Task: estimate the r2SCAN result for MoSi₂ (C11b) (211) twin boundary with Ti on Si sites (most open Si substitutional site, solute coverage 1/0.85 nm⁻²) (remark: not checked against measurements).
Answer: segregation energy relative to a substitutional site in bulk MoSi₂ (negative = favorable segregation) -2.22 eV

Q: What does r2SCAN give for Al occupying Si sites at the coincidence-lattice interface of tetragonal MoSi₂(110) against Ta-terminated TaN(0001) (WC structure) (solute replacing Si, d = 1.0 Å from the interface plane, solute density 1/0.71 nm⁻², coincidence cell 4:9, twist 0.1°, ε(TaN) = 2.8%, 2.5%) (remark: not checked against measurements; an idealized interface, with no sites tried inside the TaN)?
A: The segregation energy relative to a substitutional site in bulk MoSi₂ (negative = favorable segregation) is -0.26 eV.

Task: estimate the r2SCAN result for W substituting for Mo at the tetragonal MoSi₂(110)/Ti-terminated TiN(111) coincidence interface (solute replacing Mo, d = 3.5 Å from the interface plane, solute density 1/0.71 nm⁻², coincidence cell 4:9, twist 0.1°, ε(TiN) = 0.9%, 0.6%) (remark: not checked against measurements; an idealized interface, with no sites tried inside the TiN).
Answer: segregation energy relative to a substitutional site in bulk MoSi₂ (negative = favorable segregation) 0.01 eV

Q: What does r²SCAN+rVV10 give for substitutional C on a Si site at the tetragonal MoSi₂(110)/bilayer-graphene coincidence interface (substitution at the most compressed Si site, coverage one solute per 0.71 nm², 4:13 surface-cell coincidence, twist 13.9°, graphene strained 2.1%/1.8%) (remark: not checked against measurements; an idealized interface, with no sites tried inside the graphene)?
A: The segregation energy relative to a substitutional site in bulk MoSi₂ (negative = favorable segregation) is -0.30 eV.